Calculated properties

| formula | symmetry | functional | result |
|---|---|---|---|
| Y6ZrO12 | R-3 | r2SCAN | rms displacement along one axis at 298 K (Y) 0.065 Å; rms displacement along one axis at 298 K (Zr) 0.060 Å; rms displacement along one axis at 298 K (O) 0.078 Å |
| Ag2FeGeSe4 | Pmn21 | r2SCAN | rms displacement along one axis at 298 K (Ag) 0.181 Å; rms displacement along one axis at 298 K (Fe) 0.128 Å; rms displacement along one axis at 298 K (Ge) 0.113 Å; rms displacement along one axis at 298 K (Se) 0.128 Å |
| Nd3FeGaS7 | P63 | r2SCAN | rms displacement along one axis at 298 K (Nd) 0.095 Å; rms displacement along one axis at 298 K (Fe) 0.110 Å; rms displacement along one axis at 298 K (Ga) 0.092 Å; rms displacement along one axis at 298 K (S) 0.095 Å |
| In<sub>2</sub>SbP | I-42d | r2SCAN+rVV10 | rms displacement along one axis at 298 K (In) 0.114 Å; rms displacement along one axis at 298 K (Sb) 0.108 Å; rms displacement along one axis at 298 K (P) 0.103 Å |
| strontium iron fluoride SrFeF<sub>4</sub> | I4/mcm | r2SCAN+U | rms displacement along one axis at 298 K (Sr) 0.093 Å; rms displacement along one axis at 298 K (Fe) 0.121 Å; rms displacement along one axis at 298 K (F) 0.134 Å |
| Tl<sub>6</sub>SBr<sub>4</sub> | P4/mnc | r2SCAN+rVV10 | rms displacement along one axis at 298 K (Tl) 0.172 Å; rms displacement along one axis at 298 K (S) 0.133 Å; rms displacement along one axis at 298 K (Br) 0.172 Å |
| Y4GeTe4 | C2/m | r2SCAN+rVV10 | rms displacement along one axis at 298 K (Y) 0.089 Å; rms displacement along one axis at 298 K (Ge) 0.082 Å; rms displacement along one axis at 298 K (Te) 0.093 Å |
| CaFeO2Cl | C2/m | r2SCAN+U | rms displacement along one axis at 298 K (Ca) 0.096 Å; rms displacement along one axis at 298 K (Fe) 0.080 Å; rms displacement along one axis at 298 K (O) 0.088 Å; rms displacement along one axis at 298 K (Cl) 0.116 Å |
| PdGeSe<sub>3</sub> | C2/m | r2SCAN+rVV10 | rms displacement along one axis at 298 K (Pd) 0.111 Å; rms displacement along one axis at 298 K (Ge) 0.116 Å; rms displacement along one axis at 298 K (Se) 0.120 Å |
| manganese indium tin sulfide MnIn<sub>4</sub>SnS<sub>8</sub> | R3m | r2SCAN | rms displacement along one axis at 298 K (Mn) 0.113 Å; rms displacement along one axis at 298 K (In) 0.112 Å; rms displacement along one axis at 298 K (Sn) 0.103 Å; rms displacement along one axis at 298 K (S) 0.105 Å |
| potassium thallium chloride KTlCl<sub>4</sub> | I4<sub>1</sub>/a | r2SCAN+rVV10 | rms displacement along one axis at 298 K (K) 0.182 Å; rms displacement along one axis at 298 K (Tl) 0.168 Å; rms displacement along one axis at 298 K (Cl) 0.197 Å |
| barium tantalum oxide BaTa<sub>2</sub>O<sub>6</sub> | C2/m | r2SCAN | rms displacement along one axis at 298 K (Ba) 0.117 Å; rms displacement along one axis at 298 K (Ta) 0.070 Å; rms displacement along one axis at 298 K (O) 0.099 Å |
| Ti5CuSb3 | P63/mcm | r2SCAN | rms displacement along one axis at 298 K (Ti) 0.074 Å; rms displacement along one axis at 298 K (Cu) 0.092 Å; rms displacement along one axis at 298 K (Sb) 0.069 Å |
| PtMgTeO<sub>6</sub> | P-31c | r2SCAN | rms displacement along one axis at 298 K (Mg) 0.079 Å; rms displacement along one axis at 298 K (Pt) 0.053 Å; rms displacement along one axis at 298 K (Te) 0.054 Å; rms displacement along one axis at 298 K (O) 0.072 Å |
| intermetallic CaMn<sub>2</sub>Bi<sub>2</sub> | P2<sub>1</sub>/m | r2SCAN | rms displacement along one axis at 298 K (Ca) 0.127 Å; rms displacement along one axis at 298 K (Mn) 0.131 Å; rms displacement along one axis at 298 K (Bi) 0.120 Å |
| Pr<sub>3</sub>Si<sub>6</sub>N<sub>11</sub> | P4bm | r2SCAN | rms displacement along one axis at 298 K (Pr) 0.064 Å; rms displacement along one axis at 298 K (Si) 0.053 Å; rms displacement along one axis at 298 K (N) 0.068 Å |
| intermetallic Tb<sub>2</sub>Pd<sub>2</sub>Pb | P4/mbm | r2SCAN | rms displacement along one axis at 298 K (Tb) 0.097 Å; rms displacement along one axis at 298 K (Pd) 0.104 Å; rms displacement along one axis at 298 K (Pb) 0.102 Å |
| intermetallic BaGa<sub>4</sub> | I4/mmm | r2SCAN | rms displacement along one axis at 298 K (Ba) 0.095 Å; rms displacement along one axis at 298 K (Ga) 0.102 Å |
| potassium thallium bromide K<sub>3</sub>Tl<sub>5</sub>Br<sub>8</sub> | R-3m | r2SCAN+rVV10 | rms displacement along one axis at 298 K (K) 0.179 Å; rms displacement along one axis at 298 K (Tl) 0.189 Å; rms displacement along one axis at 298 K (Br) 0.188 Å |
| Ag2GaAlS4 | I-4 | r2SCAN | rms displacement along one axis at 298 K (Ag) 0.166 Å; rms displacement along one axis at 298 K (Ga) 0.104 Å; rms displacement along one axis at 298 K (Al) 0.101 Å; rms displacement along one axis at 298 K (S) 0.112 Å |
| iron oxide Fe<sub>9</sub>O<sub>10</sub> | P-1 | r2SCAN+U | rms displacement along one axis at 298 K (Fe) 0.074 Å; rms displacement along one axis at 298 K (O) 0.077 Å |
| Ca<sub>3</sub>SiO | Pnma | r2SCAN | rms displacement along one axis at 298 K (Ca) 0.110 Å; rms displacement along one axis at 298 K (Si) 0.095 Å; rms displacement along one axis at 298 K (O) 0.080 Å |
| ScPSe<sub>4</sub> | C2/m | r2SCAN+rVV10 | rms displacement along one axis at 298 K (Sc) 0.119 Å; rms displacement along one axis at 298 K (P) 0.113 Å; rms displacement along one axis at 298 K (Se) 0.129 Å |
| d-type CuKF<sub>3</sub> | - | r2SCAN | rms displacement along one axis at 298 K (K) 0.123 Å; rms displacement along one axis at 298 K (Cu) 0.083 Å; rms displacement along one axis at 298 K (F) 0.127 Å |